Calculated properties

## Ca6ZrS8 [Fm-3m]
r²SCAN results
remark: without LO-TO splitting
maximum zone-center phonon frequency (no LO-TO splitting): 304 cm^-1

## Rb2AgInCl6 double perovskite [Fm-3m, No. 225]
r2SCAN+rVV10 results
remark: has imaginary modes; without LO-TO splitting
maximum zone-center phonon frequency (no LO-TO splitting): 306 cm^-1

## SrLaO2(O2) [Cm, No. 8]
r²SCAN results
remark: without LO-TO splitting
maximum zone-center phonon frequency (no LO-TO splitting): 1158 cm^-1

## (O2)BiF6 [P-1, No. 2]
r2SCAN+rVV10 results
remark: without LO-TO splitting
maximum zone-center phonon frequency (no LO-TO splitting): 1820 cm^-1

## KPd2O3 [R-3m, No. 166]
r²SCAN results
remark: without LO-TO splitting
maximum zone-center phonon frequency (no LO-TO splitting): 551 cm^-1

## MnC2O4·2H2O [C2/c]
r2SCAN+U+rVV10 results
remark: without LO-TO splitting
maximum zone-center phonon frequency (no LO-TO splitting): 3507 cm^-1

## SrBiO2F [P21/m]
r²SCAN results
remark: without LO-TO splitting
maximum zone-center phonon frequency (no LO-TO splitting): 626 cm^-1

## LaMoO4F [C2/m, No. 12]
r²SCAN results
remark: without LO-TO splitting
maximum zone-center phonon frequency (no LO-TO splitting): 956 cm^-1

## MgAs2 [I4122, No. 98]
r²SCAN results
remark: without LO-TO splitting
maximum zone-center phonon frequency (no LO-TO splitting): 287 cm^-1

## As2S3 [C2/m, No. 12]
r2SCAN+rVV10 results
remark: without LO-TO splitting
maximum zone-center phonon frequency (no LO-TO splitting): 355 cm^-1

## BaNi2S4 [P21/m]
r²SCAN results
remark: without LO-TO splitting
maximum zone-center phonon frequency (no LO-TO splitting): 437 cm^-1

## LuCoGa5 [P4/mmm, No. 123]
r²SCAN results
remark: without LO-TO splitting
maximum zone-center phonon frequency (no LO-TO splitting): 264 cm^-1

## TlNbB2O6 [Pna21, No. 33]
r²SCAN results
remark: without LO-TO splitting
maximum zone-center phonon frequency (no LO-TO splitting): 1497 cm^-1

## MoI3 [P63/mcm, No. 193]
r2SCAN+U+rVV10 results
remark: without LO-TO splitting
maximum zone-center phonon frequency (no LO-TO splitting): 209 cm^-1

## Cs3Y2(NH2)9 [R-3c, No. 167]
r²SCAN results
remark: has imaginary modes; without LO-TO splitting
maximum zone-center phonon frequency (no LO-TO splitting): 3554 cm^-1

## CrHfNbO6 [P42nm, No. 102]
r2SCAN+U results
remark: without LO-TO splitting
maximum zone-center phonon frequency (no LO-TO splitting): 818 cm^-1

## LaYO3 [C2]
r²SCAN results
remark: without LO-TO splitting
maximum zone-center phonon frequency (no LO-TO splitting): 556 cm^-1

## ZnNiTiO4 [Imma, No. 74]
r2SCAN+U results
remark: without LO-TO splitting
maximum zone-center phonon frequency (no LO-TO splitting): 697 cm^-1

## CaAuBi [F-43m]
r2SCAN+rVV10 results
remark: without LO-TO splitting
maximum zone-center phonon frequency (no LO-TO splitting): 182 cm^-1

## Cu2CdIn2Se5 [Cm, No. 8]
r2SCAN+rVV10 results
remark: without LO-TO splitting
maximum zone-center phonon frequency (no LO-TO splitting): 230 cm^-1

## C14 Laves phase SmRu2
r²SCAN results
remark: without LO-TO splitting
maximum zone-center phonon frequency (no LO-TO splitting): 234 cm^-1

## Sr2InIrO6 [C2/m]
PBEsol+U results
remark: without LO-TO splitting
maximum zone-center phonon frequency (no LO-TO splitting): 740 cm^-1

## MgTa2S4 [Imm2, No. 44]
r²SCAN results
remark: without LO-TO splitting
maximum zone-center phonon frequency (no LO-TO splitting): 398 cm^-1

## Sr6Se5S [C2/m, No. 12]
r2SCAN+rVV10 results
remark: without LO-TO splitting
maximum zone-center phonon frequency (no LO-TO splitting): 196 cm^-1